Simulation summary

- a-InGaZnO4 at a low density of 4.75 g/cm³, Ga atom (bonded to 4 O at 1.80 to 1.88 Å), non-defective cell, melt-quench realization 3: r2SCAN with semicore states (remark: such values missed their lab check; a learned potential made the glass) C_Q (e²qQ/h) of ⁷¹Ga -13.3 MHz